Simulation summary

r2SCAN+U predicts that RaNi3V2O10H2 (R-3m) has a splitting between the top valence band and the next same-spin band of 0.14 eV. r2SCAN+rVV10 gives CmSCl (P21/c) a splitting between the top valence band and the next same-spin band of 0.06 eV. r2SCAN+rVV10 predicts that Fe2FrSe3 (Cmcm) has a splitting between the top valence band and the next same-spin band of 0.00 eV. r2SCAN+rVV10 predicts that SnPuNaBr6 (P-31c) has a splitting between the top valence band and the next same-spin band of 0.00 eV and an absolute VBM↑–VBM↓ separation of 0.54 eV. r2SCAN+U gives Sn2CeRbBr8 (P-1) a splitting between the top valence band and the next same-spin band of 0.42 eV and an absolute VBM↑–VBM↓ separation of 0.41 eV. r2SCAN+U predicts that NaCr2MoF8 (C2/m) has a splitting between the top valence band and the next same-spin band of 0.00 eV. r2SCAN meta-GGA gives SrF3 (P21/m) a splitting between the top valence band and the next same-spin band of 0.02 eV. r2SCAN+U+rVV10 gives VRbI3 (P6_3cm) a splitting between the top valence band and the next same-spin band of 0.00 eV. r2SCAN+U predicts that Ag2MgMnCl6 (R3) has a splitting between the top valence band and the next same-spin band of 0.00 eV. r2SCAN+U gives Ce2Te4O11 (C2/c) a splitting between the top valence band and the next same-spin band of 0.00 eV and an absolute VBM↑–VBM↓ separation of 2.33 eV. r2SCAN meta-GGA predicts that LiGdPtSn (F-43m) has a splitting between the top valence band and the next same-spin band of 0.17 eV. r2SCAN+U predicts that PbBi2Fe2TiO9 (Cmm2) has a splitting between the top valence band and the next same-spin band of 0.29 eV. r2SCAN+rVV10 gives RuAgCs2Cl6 (Fm-3m) a splitting between the top valence band and the next same-spin band of 0.00 eV. r2SCAN+U gives heterosite iron phosphate a splitting between the top valence band and the next same-spin band of 0.03 eV. r2SCAN+rVV10 predicts that RuTlLiCl6 (P312) has a splitting between the top valence band and the next same-spin band of 0.45 eV. r2SCAN+U+rVV10 gives Mn2TlRbBr8 (P-3) a splitting between the top valence band and the next same-spin band of 0.01 eV. r2SCAN+U predicts that Na2LiNi3O6 (P-1) has a splitting between the top valence band and the next same-spin band of 0.09 eV. r2SCAN+rVV10 predicts that PaGaLiCl6 (P-31c) has a splitting between the top valence band and the next same-spin band of 0.00 eV and an absolute VBM↑–VBM↓ separation of 1.52 eV. r2SCAN+rVV10 predicts that AgK2Cl4 (P4/mmm) has a splitting between the top valence band and the next same-spin band of 1.05 eV. r2SCAN+U predicts that NbMnSr2O6 (I4/mmm) has a splitting between the top valence band and the next same-spin band of 1.70 eV. r2SCAN meta-GGA gives Nb2AgBa3O9 (C2/m) a splitting between the top valence band and the next same-spin band of 0.12 eV. r2SCAN+U predicts that red bronze Mo3KO9 has a splitting between the top valence band and the next same-spin band of 1.96 eV. r2SCAN meta-GGA gives Rb3SrPu2O9 (Cm) a splitting between the top valence band and the next same-spin band of 0.83 eV. r2SCAN meta-GGA gives Sr5O(PO4)3 (P63/m) a splitting between the top valence band and the next same-spin band of 0.00 eV.